First-principles data

Task: estimate the rev-vdW-DF2//r2SCAN+rVV10 result for the removal of one surface atom as TiBr4(g) on TiN(100) slab, initially bare, with Br surface coverage of 8.4 atoms per square nanometre (surface unit cell of 0.71 nm²) (remark: not checked against measurements; an upper bound).
Answer: lowest removal energy found among the sites, with any ligands supplied by the surface 2.90 eV

Task: estimate the r2SCAN+rVV10//rev-vdW-DF2 result for MoO(NH)(OH)* decomposition to Mo(NH)(OH)* + O* over Mo/N-terminated β-Mo2N(001) (remark: this method puts whole depositions too far uphill).
Answer: reaction energy for separately adsorbed reactants and products 0.25 eV

Q: What does PW6B95-D3(BJ)//ωB97X-D3(BJ) give for the gas-phase reaction HfCl4 + Si(OH)(NH2)3 → Hf(OSi(NH2)3)Cl3 + HCl (second reactant: a molecular model of a silanol on nitride; surface modeled: silicon nitride) (remark: not checked against measurements; the saddle lies below the separated products; another of the model's groups binds in the highest saddle, which may lie too low)?
A: The activation enthalpy at 298 K relative to the separated reactants on the singlet surface is -51.6 kJ/mol.

Task: estimate the r2SCAN ΔSCF on HSE06 geometries result for an O atom (bonded to 2 Si at 1.62 to 1.65 Å with an angle of 134°; 3.0 Å from the defect's centre; 1.4 Å into the amorphous SiO2 from the interface) at a Si dangling bond (backed by two Si and one Ge, a centre of the Pb family) with B in place of the Si (charge 0; 1.2 Å into the Si0.5Ge0.5 from the interface) in a stack of film of SiO2 on (001) Si0.5Ge0.5 fully strained to Si (remark: atoms' shifts narrowly missed their lab check; one small model of the interface; the alloy is an ordered stand-in).
Answer: ΔEB(O 1s) relative to the same atom in the defect-free system -0.04 eV

Q: What does ωB97M-V//ωB97X-D3(BJ) give for gaseous CF2CFCF (remark: not checked against measurements)?
A: The electron affinity E(optimized neutral) − E(optimized anion) is 1.49 eV.

Q: What does HSE06 ΔSCF on r2SCAN+rVV10 geometries give for a C atom (bonded to 3 H and C; one of 4 alike) of gaseous isopropoxodimethylaluminium dimer ([AlMe2(OiPr)]2) (molecule in isolation) (remark: its lab check passed, but lacked some of these elements)?
A: The vacuum-referenced C 1s core-level binding energy calibrated against one experimental peak is 290.69 eV and the EB(C 1s) − EB(C 1s of C bonded to 4 H in gas-phase CH4) is -0.15 eV.

Task: estimate the hybrid DFT (HSE06) result for an oxygen–hafnium divacancy (Va_O–Va_Hf) in m-hafnium oxide (charge -1, spin 1/2, on the O site with 3 Hf at a mean 2.08 Å, about C1 symmetry, nucleus: O with 4 Hf at 2.14 to 2.26 Å, 2.74 Å from the atom with the most spin) (remark: this charge is never the stable one).
Answer: p-projected spin magnetization within the atom's PAW sphere 0.016 electrons

Task: estimate the PBE0-D3(BJ)//ωB97X-D3(BJ) result for the gas-phase ion-pair formation e⁻ + Hf(NH2)2(NMe2) → Hf(NH2)2⁺ + NMe2⁻ + e⁻ (remark: not checked against measurements).
Answer: thermodynamic energy threshold E_thr at 0 K 9.56 eV

Task: estimate the DFT-LDA result for ZrO2 with the monoclinic P21/c structure, Sm acceptors on 12.5% of the cation sublattice, O-site vacancies (3.12%) providing charge compensation (zero pressure, one Zr28Sm4O62 SQS).
Answer: average clamped static dielectric constant 19.4, lowest principal clamped static permittivity ε^S 16.6, second-largest principal static permittivity at constant strain 19.9 and largest eigenvalue of the static dielectric tensor at fixed strain 21.6

Q: What does TASK on r2SCAN geometries give for Mg-doped GaAs (F-43m, 6.25% of Ga sites substituted, 1.4×10²¹ cm⁻³) (neutral dopants arranged periodically, fixed undoped r2SCAN cell, without spin-orbit interaction) (remark: the same calculation in HSE06 missed its lab check)?
A: The blue shift of the absorption edge is 0.701 eV, the optical m* for p-type carriers is 0.466 m0 and the unscreened plasma frequency is 2.02 eV.

Q: What does DFT (r2SCAN) give for a Zn atom (bonded to 4 O; 2.51 Å from the defect) at interstitial H (charge +1; as a hydroxyl; nearest metals Ga at 2.4 Å, Zn at 2.5 Å, Zn at 2.7 Å, Zn at 2.7 Å and Zn at 3.2 Å) in a-InGaZnO4 at a low density of 4.75 g/cm³ (remark: not checked against measurements; a learned potential made the glass; without the cell's charged background, about 0.2 eV higher per unit of positive charge; with the core hole its sign may differ)?
A: The initial-state Zn 1s binding energy relative to the average for zinc in the defect-free film is -0.03 eV and the Zn 1s binding energy shift without final-state effects, relative to the same atom in the absence of the defect is 0.34 eV.

Q: What does HSE06 ΔSCF on r2SCAN geometries give for the H–Mg complex (H_i–Mg_Si) in 4H-silicon carbide (4H polytype, charge -1, on the Si site with 4 C at 1.88 to 1.89 Å, atom: Mg with 1 H at 1.73 Å and 4 C at 2.00 to 2.55 Å, part of the defect) (remark: such values missed their lab check, which had only other elements; the frozen core may make Mg's shifts 10 to 20% too large)?
A: The Mg 2p binding energy minus that of magnesium substituting for silicon in charge state -2 is 1.11 eV.

Q: What does HSE06 on r2SCAN geometries give for a Ga atom (bonded to 5 O; 2.83 Å from the defect) at interstitial H (charge -1; as H on metal; nearest metals Ga at 1.5 Å, Ga at 2.8 Å, Ga at 3.1 Å, Ga at 3.3 Å and In at 3.4 Å) in amorphous indium-gallium oxide (1:5 In:Ga) (remark: such values missed their lab check; a learned potential made the glass; usually not the lowest form at this charge)?
A: The C_Q(⁷¹Ga) is 14.1 MHz.

Q: What does transition-state theory on ωB97M-V//r2SCAN+rVV10 give for the reaction O-H* + Ru(dmbd)(CO)3 → O-Ru(CO)3(dmbd·H)* (Ru(dmbd)(CO)3 = tricarbonyl(2,3-dimethylbutadiene)ruthenium) at a full inhibitor layer of (dimethylamino)trimethylsilane (bound by SiMe3(NMe2) + H* → SiC3H9* + C2H7N; 2.8 per nm²) on OH-terminated amorphous SiO2 (4.1 OH nm⁻²) (1.45 nm² supercell, gas pressure 10 Pa) (remark: not checked against measurements; a higher saddle may lie on the way; one patch of a glass that a learned potential made; the slab has a lower form; with estimated vibrations)?
A: The Arrhenius activation energy at 250 °C, relative to the adsorbed state is 3.58 eV, the base-10 logarithm of the unimolecular rate constant from the adsorbed state in s⁻¹ at 250 °C is -23.4, the log10 of the backward rate constant (s⁻¹) at 250 °C is -2.6 and the log10 of the reaction probability per surface collision at 250 °C is -36.8.

Task: estimate the r2SCAN+rVV10 result for the reaction Si-O + H2 → Si-H + H-O of one molecule with one Si-O bond in amorphous Si42C10O64 cell representing H-free SiOC with 9 at.% C (at one 1.68 Å bond picked for a low product, with the attacked Si bonded to 3 O and 1 C, and the leaving O to 2 Si at an angle of 125° to the bond, at the transition state) (remark: the glass is a bond-switching model).
Answer: ν_imag (rest of the glass frozen) 1035 cm-1, distance of the departing oxygen atom from the attacked silicon atom 1.98 Å, d(Si–H) between the attacked atom and the attacking atom from the molecule 1.70 Å, d(H_attacking–H_transferred) 0.96 Å and d(O_leaving–H_transferred) 1.27 Å

Task: estimate the B3LYP-D4/C-PCM result for the second transition state in the aqueous cleavage of the Si-O bond of SiF3-OPO(OH)2 (a cluster model of phosphosilicate glass) by acid hydrolysis with H3O⁺ (3 further explicit waters, etchant at 1 mol/L, associative path; at this point: 2 H transfers).
Answer: silicon–oxygen separation along the bond to the leaving group 1.744 Å and imaginary frequency (absolute value) 259 cm-1